Computed values

formula	symmetry	system	theory	remark	result	observed
β-Sn (110) surface	-	thickness t = 10.5 Å	GGA-PBEsol	doubtful	electronic density of states near the Fermi level (within about 0.2 eV) 0.551 states/eV per atom	-
orthorhombic PtSi (001) surface	-	thickness t = 8.9 Å	GGA-PBEsol	-	electronic density of states near the Fermi level (within about 0.2 eV) 0.382 states/eV per atom	-
VMnP (100) surface	P4/nmm	thickness t = 6.9 Å	GGA-PBE	doubtful	electronic density of states near the Fermi level (within about 0.2 eV) 0.876 states/eV per atom; spin polarisation near the Fermi level -11.36 %; maximum local spin moment 2.892 Bohr magnetons	-
FeI$_{2}$	P$\bar{3}$m1	atomically thin sheet, 3 ML	GGA-PBEsol	-	electronic density of states near the Fermi level (within about 0.2 eV) 1.450 states/eV per atom; spin polarisation near the Fermi level -100 %; maximum local spin moment 3.279 Bohr magnetons	-
MnP-type CrAs (100) surface	-	thickness t = 11.2 Å	DFT-LDA	doubtful: the cells may differ in a second way, such as a distortion that only some of them made, so their differences needn't come from the stated change	electronic density of states near the Fermi level (within about 0.2 eV) 0.950 states/eV per atom; spin polarisation near the Fermi level 18.44 %; maximum local spin moment 2.737 Bohr magnetons	-
L10 NiFe	P4/mmm	-	r²SCAN+rVV10	-	electronic density of states near the Fermi level (within about 0.2 eV) 0.595 states/eV per atom; Fermi-surface average of v$_{F}$ 5.347 10⁵ m/s; spin polarisation near the Fermi level -56.20 %; maximum local spin moment 2.963 Bohr magnetons	Fe0.5Ni0.5 (alloy, Fm-3m): ordered moment 2.54 μB (single crystal, for Fe, 300 K, disordered, neutron scattering)
C40 NbSi2	P6422	(0001) surface, 6.6 Å film	r²SCAN	-	electronic density of states near the Fermi level (within about 0.2 eV) 0.824 states/eV per atom	-
WNi	P4/mmm	-	GGA-PBE	-	electronic density of states near the Fermi level (within about 0.2 eV) 0.896 states/eV per atom	-
CdO	Fm-3m	(001) surface, 7.0 Å film	WC	-	electronic density of states near the Fermi level (within about 0.2 eV) 0.063 states/eV per atom	-
L10 NiCu (110) surface	-	thickness t = 14.0 Å	DFT-LDA	-	electronic density of states near the Fermi level (within about 0.2 eV) 1.599 states/eV per atom	-
FeCo$_{3}$	-	(001) slab, approx. thickness: 8 Å, orientation: {111} (parent cubic basis)	rSCAN	-	electronic density of states near the Fermi level (within about 0.2 eV) 0.767 states/eV per atom; spin polarisation near the Fermi level -64.02 %; maximum local spin moment 2.958 Bohr magnetons	-
Y3Ag2	-	(100) film, about 8 Å thick, with Cu for the outermost Ag	DFT-LDA	-	electronic density of states near the Fermi level (within about 0.2 eV) 1.389 states/eV per atom	-
CsMn$_{2}$P$_{2}$ (101) surface	I4/mmm	thickness t = 3.7 Å	GGA-PBE	doubtful	electronic density of states near the Fermi level (within about 0.2 eV) 0.291 states/eV per atom; spin polarisation near the Fermi level -37.35 %	-
VZn$_{3}$ (111) surface	Pm$\bar{3}$m	thickness t = 4.3 Å	LDA (VWN)	-	electronic density of states near the Fermi level (within about 0.2 eV) 1.174 states/eV per atom	-
Ta3GeSi5	C2	-	GGA-PBEsol	-	electronic density of states near the Fermi level (within about 0.2 eV) 0.366 states/eV per atom	-
rocksalt HfN (001) surface	Fm$\bar{3}$m	thickness t = 4.5 Å	AM05	-	electronic density of states near the Fermi level (within about 0.2 eV) 0.466 states/eV per atom	-
AgCd	-	(11$\bar{2}$0) slab, approximately 8 Å thick, with Cu on the outermost Ag sites	GGA-PBEsol	doubtful	electronic density of states near the Fermi level (within about 0.2 eV) 0.408 states/eV per atom	-
In$_{2}$BAs$_{3}$	Imm2	-	RPBE	-	electronic density of states near the Fermi level (within about 0.2 eV) 0.024 states/eV per atom	-
CoAl	-	(001) slab, ca. 12 Å thick, in the ordered crystal's own setting, outermost Al sites occupied by Ag	GGA-PBEsol	-	electronic density of states near the Fermi level (within about 0.2 eV) 0.939 states/eV per atom; spin polarisation near the Fermi level -47.35 %; maximum local spin moment 1.351 Bohr magnetons	-
CuZnSe$_{2}$ (11$\bar{2}$0) surface	R3m	thickness t = 5.9 Å	GGA-PBE	-	electronic density of states near the Fermi level (within about 0.2 eV) 0.944 states/eV per atom	-
GaSb (100) surface	I$\bar{4}$m2	thickness t = 16.6 Å	RPBE+D3	-	electronic density of states near the Fermi level (within about 0.2 eV) 0.423 states/eV per atom	-
MnP-type ZrTe	Pnma	(010) surface, 9.3 Å film	DFT-LDA	-	electronic density of states near the Fermi level (within about 0.2 eV) 0.719 states/eV per atom	-
B11 ZrAg	-	-	GGA-PBEsol	-	electronic density of states near the Fermi level (within about 0.2 eV) 0.556 states/eV per atom; Fermi-surface average of v$_{F}$ 5.026 10⁵ m/s	-
NiH (001) surface	Fm$\bar{3}$m	thickness t = 5.6 Å	GGA-PBEsol	doubtful	electronic density of states near the Fermi level (within about 0.2 eV) 0.623 states/eV per atom	-